DFT-PBEsol run on Ge3Si3N8 [R-3m], point defect B(Ge) (6-fold site), 1 in 6 finished: lattice parameter a = 5.590 Å, lattice parameter c = 13.64 Å, average distance from the dopant site to its 6 nearest neighbors = 1.921 Å, change in cell volume per atom = -2.339 %